ScHfZr3AlN2 [#156]
functional: PBE
remark: doubtful: it includes the strain energy of another functional's geometry
E_mix (ref. ScHf4AlN2 and ScZr4AlN2, both P-6m2): -2.333 meV per atom